DFT results

GaInAsSb [P3m1, trigonal] by SevenNet-l3i5 (machine-learned potential) -> Hill-averaged shear modulus GH 19.42 GPa, Hill-averaged Young's modulus 50.50 GPa, stiffness matrix element C11 68.02 GPa, stiffness matrix element C12 27.70 GPa, stiffness matrix element C13 28.42 GPa, stiffness matrix element C33 74.56 GPa
Ta2WAl [P4/mmm] by MACE-MPA-0 (machine-learned potential) -> Hill-averaged shear modulus GH 78.24 GPa, Hill-averaged Young's modulus 208.6 GPa, stiffness matrix element C11 309.8 GPa, stiffness matrix element C12 191.2 GPa, stiffness matrix element C13 149.1 GPa, stiffness matrix element C33 287.8 GPa
Bi3Ca3As2PS3 [Cm, monoclinic] by MACE-MPA-0 (machine-learned potential) -> Hill-averaged shear modulus GH 28.83 GPa, Hill-averaged Young's modulus 72.39 GPa, Poisson's ratio (Voigt–Reuss–Hill average) 0.256, longitudinal wave velocity of the polycrystalline aggregate 4.014 km s⁻¹, polycrystalline transverse sound velocity 2.300 km s⁻¹, θD from the mean sound velocity 256.8 K
InPdSr [P-62m, hexagonal] by PET-MAD-S 1.6 (machine-learned potential) -> Hill-averaged shear modulus GH 23.43 GPa, Hill-averaged Young's modulus 61.64 GPa, stiffness matrix element C11 79.52 GPa, stiffness matrix element C12 37.44 GPa, stiffness matrix element C13 47.17 GPa, stiffness matrix element C33 79.74 GPa
Y4AgIn [P4/mmm] by PET-OMat-S (machine-learned potential) -> Hill-averaged shear modulus GH 25.27 GPa, Hill-averaged Young's modulus 64.60 GPa, stiffness matrix element C11 72.08 GPa, stiffness matrix element C12 30.28 GPa, stiffness matrix element C13 41.56 GPa, stiffness matrix element C33 66.21 GPa
Al2FeMn3B4 [Cm, monoclinic] by SevenNet-l3i5 (machine-learned potential) -> Hill-averaged shear modulus GH 108.4 GPa, Hill-averaged Young's modulus 280.2 GPa, maximum phonon frequency at Γ (simulation cell) 799.0 cm⁻¹, mixing energy relative to Mn2AlB2 and Fe2AlB2 in the Cmmm structure 0.232 meV/atom, Poisson's ratio (Voigt–Reuss–Hill average) 0.293, longitudinal wave velocity of the polycrystalline aggregate 7.974 km s⁻¹
PtLa4SeTeS [Imma, orthorhombic] by PET-MAD-S 1.6 (machine-learned potential) -> Hill-averaged shear modulus GH 29.08 GPa, Hill-averaged Young's modulus 75.69 GPa, maximum phonon frequency at Γ (simulation cell) 194.2 cm⁻¹, mixing energy relative to La4PtSeS2 and La4PtSeTe2 in the Imma structure 69.94 meV/atom, Poisson's ratio (Voigt–Reuss–Hill average) 0.301, longitudinal wave velocity of the polycrystalline aggregate 3.811 km s⁻¹
Nb5Ta2 [R-3m, rhombohedral] by MACE-MPA-0 (machine-learned potential) -> Hill-averaged shear modulus GH 24.83 GPa, Hill-averaged Young's modulus 71.08 GPa, stiffness matrix element C11 203.3 GPa, stiffness matrix element C12 158.5 GPa, stiffness matrix element C13 157.9 GPa, stiffness matrix element C33 193.1 GPa
Ni2Co2TaZr [Imm2, orthorhombic] by EAM (force field) -> Hill-averaged shear modulus GH 67.21 GPa, Hill-averaged Young's modulus 177.6 GPa, maximum phonon frequency at Γ (simulation cell) 398.4 cm⁻¹, mixing energy relative to ZrTaCo4 and ZrTaNi4 in the F-43m structure 1.171 meV/atom, Poisson's ratio (Voigt–Reuss–Hill average) 0.322, longitudinal wave velocity of the polycrystalline aggregate 4.908 km s⁻¹
Ba4Ca8Al3Pb [Cm] by PET-OMat-S (machine-learned potential) -> Hill-averaged shear modulus GH 11.29 GPa, Hill-averaged Young's modulus 28.44 GPa, maximum phonon frequency at Γ (simulation cell) 208.5 cm⁻¹, mixing energy relative to BaCa2Al and BaCa2Pb in the Cmcm structure -0.294 meV/atom, Poisson's ratio (Voigt–Reuss–Hill average) 0.259, longitudinal wave velocity of the polycrystalline aggregate 3.395 km s⁻¹
Pd4Cr [I4/m, tetragonal] by PET-OMat-S (machine-learned potential) (remark: not the ground state) -> Hill-averaged shear modulus GH 57.42 GPa, Hill-averaged Young's modulus 150.3 GPa, stiffness matrix element C11 195.2 GPa, stiffness matrix element C12 93.44 GPa, stiffness matrix element C13 109.3 GPa, stiffness matrix element C33 163.6 GPa
Al5P2AsSb2 [R3m] by MACE-MPA-0 (machine-learned potential) -> Hill-averaged shear modulus GH 30.27 GPa, Hill-averaged Young's modulus 79.66 GPa, stiffness matrix element C11 117.5 GPa, stiffness matrix element C12 50.12 GPa, stiffness matrix element C13 46.75 GPa, stiffness matrix element C33 127.1 GPa
ZrYAs [P4/nmm, tetragonal] by PET-OMAD-S (machine-learned potential) -> Hill-averaged shear modulus GH 53.25 GPa, Hill-averaged Young's modulus 133.8 GPa, stiffness matrix element C11 139.7 GPa, stiffness matrix element C12 83.23 GPa, stiffness matrix element C13 50.82 GPa, stiffness matrix element C33 175.8 GPa
Mo2Br7Cl [Cm, monoclinic] by r²SCAN+rVV10 -> Hill-averaged shear modulus GH 11.52 GPa, Hill-averaged Young's modulus 29.25 GPa, maximum local spin moment 0.797 μB, mixing energy relative to MoBr4 and MoCl4 in the C2/m structure 0.963 meV/atom, Poisson's ratio (Voigt–Reuss–Hill average) 0.270
Ni4YLa3O10 [Pm, monoclinic] by PET-MAD-S 1.6 (machine-learned potential) -> Hill-averaged shear modulus GH 54.31 GPa, Hill-averaged Young's modulus 143.7 GPa, maximum phonon frequency at Γ (simulation cell) 594.9 cm⁻¹, mixing energy relative to La2Ni2O5 and Y2Ni2O5 in the P42/m structure 7.158 meV/atom, Poisson's ratio (Voigt–Reuss–Hill average) 0.323, longitudinal wave velocity of the polycrystalline aggregate 5.638 km s⁻¹
LaPdSn [Pnma] by PET-MAD-S 1.6 (machine-learned potential) -> Hill-averaged shear modulus GH 26.75 GPa, Hill-averaged Young's modulus 70.69 GPa, Poisson's ratio (Voigt–Reuss–Hill average) 0.321, longitudinal wave velocity of the polycrystalline aggregate 3.517 km s⁻¹, polycrystalline transverse sound velocity 1.804 km s⁻¹, θD from the mean sound velocity 207.1 K
AlInTe3 [Cmc21, orthorhombic] by r²SCAN+D3(BJ) -> Hill-averaged shear modulus GH 11.20 GPa, Hill-averaged Young's modulus 29.54 GPa, Poisson's ratio (Voigt–Reuss–Hill average) 0.318
La5As3PSb [Cm, monoclinic] by MACE-MPA-0 (machine-learned potential) -> Hill-averaged shear modulus GH 39.79 GPa, Hill-averaged Young's modulus 97.64 GPa, maximum phonon frequency at Γ (simulation cell) 207.2 cm⁻¹, mixing energy relative to La5P4Sb and La5As4Sb in the C2/m structure 2.168 meV/atom, Poisson's ratio (Voigt–Reuss–Hill average) 0.227, longitudinal wave velocity of the polycrystalline aggregate 4.386 km s⁻¹
rock-salt BaO by HSE06 hybrid DFT -> Hill-averaged shear modulus GH 37.58 GPa, Hill-averaged Young's modulus 96.69 GPa, stiffness matrix element C11 126.0 GPa, stiffness matrix element C12 50.18 GPa, stiffness matrix element C44 37.35 GPa, Poisson's ratio (Voigt–Reuss–Hill average) 0.286; vs measured: shear modulus = 36.7 GPa, C11 = 121 GPa (rocksalt), C12 = 50.03 GPa (rock salt, 298 K), C44 = 34 GPa (NaCl structure), Poisson's ratio = 0.282 (rock salt, 280 K, adiabatic, Hill average of single-crystal constants, ultrasonic pulse)
LN-type SnZnO3 by SevenNet-l3i5+D3(BJ) (machine-learned potential) -> Hill-averaged shear modulus GH 70.79 GPa, Hill-averaged Young's modulus 186.6 GPa, stiffness matrix element C11 291.3 GPa, stiffness matrix element C12 141.0 GPa, stiffness matrix element C13 114.2 GPa, stiffness matrix element C33 232.2 GPa
AlCu2LaMg [I-4m2, tetragonal] by PET-OMat-S (machine-learned potential) -> Hill-averaged shear modulus GH 17.06 GPa, Hill-averaged Young's modulus 47.17 GPa, stiffness matrix element C11 75.69 GPa, stiffness matrix element C12 64.56 GPa, stiffness matrix element C13 58.23 GPa, stiffness matrix element C33 88.57 GPa
Ga2CuAgSe4 [Amm2, orthorhombic] by PET-MAD-S 1.6 (machine-learned potential) -> Hill-averaged shear modulus GH 21.58 GPa, Hill-averaged Young's modulus 57.80 GPa, maximum phonon frequency at Γ (simulation cell) 254.2 cm⁻¹, Poisson's ratio (Voigt–Reuss–Hill average) 0.339, longitudinal wave velocity of the polycrystalline aggregate 3.988 km s⁻¹, polycrystalline transverse sound velocity 1.968 km s⁻¹
Al5CuNi2Ti2 [P4/mbm, tetragonal] by MACE-MPA-0 (machine-learned potential) -> Hill-averaged shear modulus GH 54.64 GPa, Hill-averaged Young's modulus 144.6 GPa, stiffness matrix element C11 171.0 GPa, stiffness matrix element C12 121.6 GPa, stiffness matrix element C13 106.0 GPa, stiffness matrix element C33 223.9 GPa
AgKC2 [P4/mmm, tetragonal] by r2SCAN meta-GGA -> Hill-averaged shear modulus GH 15.66 GPa, Hill-averaged Young's modulus 40.49 GPa, stiffness matrix element C11 29.92 GPa, stiffness matrix element C12 15.16 GPa, stiffness matrix element C13 1.99 GPa, stiffness matrix element C33 297.4 GPa
SnC6Si [I-4, tetragonal] by PET-OMat-S (machine-learned potential) -> Hill-averaged shear modulus GH 184.5 GPa, Hill-averaged Young's modulus 442.0 GPa, stiffness matrix element C11 480.8 GPa, stiffness matrix element C12 122.5 GPa, stiffness matrix element C13 166.8 GPa, stiffness matrix element C33 335.4 GPa
PtAgCu2 [R-3m] by PET-OMat-S (machine-learned potential) -> Hill-averaged shear modulus GH 48.26 GPa, Hill-averaged Young's modulus 130.5 GPa, stiffness matrix element C11 239.5 GPa, stiffness matrix element C12 114.2 GPa, stiffness matrix element C13 101.4 GPa, stiffness matrix element C33 217.1 GPa
Au2Pd5V [I4/mmm, tetragonal] by PET-OMat-S (machine-learned potential) -> Hill-averaged shear modulus GH 52.81 GPa, Hill-averaged Young's modulus 142.7 GPa, stiffness matrix element C11 207.5 GPa, stiffness matrix element C12 132.7 GPa, stiffness matrix element C13 139.4 GPa, stiffness matrix element C33 198.6 GPa
Hg2CdSe2Te [Cmc21, orthorhombic] by Stillinger-Weber (force field) -> Hill-averaged shear modulus GH 19.77 GPa, Hill-averaged Young's modulus 52.23 GPa, Poisson's ratio (Voigt–Reuss–Hill average) 0.321, longitudinal wave velocity of the polycrystalline aggregate 3.181 km s⁻¹, polycrystalline transverse sound velocity 1.634 km s⁻¹, θD from the mean sound velocity 175.6 K
Ag2In4BiSbTe4 [C222] by DFT (PBEsol) -> Hill-averaged shear modulus GH 15.11 GPa, Hill-averaged Young's modulus 40.51 GPa, maximum phonon frequency at Γ (simulation cell) 172.3 cm⁻¹, mixing energy relative to AgIn2SbTe2 and AgIn2BiTe2 in the I-4m2 structure 0.681 meV/atom, Poisson's ratio (Voigt–Reuss–Hill average) 0.340, longitudinal wave velocity of the polycrystalline aggregate 3.187 km s⁻¹
BiHfSr2O6 [P21/c, monoclinic] by DFT (PBEsol) -> Hill-averaged shear modulus GH 68.06 GPa, Hill-averaged Young's modulus 174.8 GPa, Poisson's ratio (Voigt–Reuss–Hill average) 0.284, longitudinal wave velocity of the polycrystalline aggregate 5.460 km s⁻¹, polycrystalline transverse sound velocity 2.996 km s⁻¹, θD from the mean sound velocity 408.5 K
NbTaP2 [C2, monoclinic] by DFT (PBEsol) -> Hill-averaged shear modulus GH 121.3 GPa, Hill-averaged Young's modulus 305.2 GPa, Poisson's ratio (Voigt–Reuss–Hill average) 0.258
Ca3Sb2P [P63] by PET-OMat-S (machine-learned potential) -> Hill-averaged shear modulus GH 19.13 GPa, Hill-averaged Young's modulus 49.65 GPa, maximum phonon frequency at Γ (simulation cell) 272.1 cm⁻¹, mixing energy relative to CaP and CaSb in the P-62m structure 53.15 meV/atom, Poisson's ratio (Voigt–Reuss–Hill average) 0.297, longitudinal wave velocity of the polycrystalline aggregate 4.278 km s⁻¹